Computed values

r2SCAN+rVV10 run on α-Al2O3(0001) hydroxylated to 15.3 bridging OH/nm², reaction O-H* + AlMe2Cl → O-AlMe2* + HCl (first ligand exchange), simulation box cross-sectional area: 1.37 nm2 (remark: the saddle may be that of another motion; so low a frequency is only rough) finished: lower bound on the transition state's imaginary frequency = 109 cm-1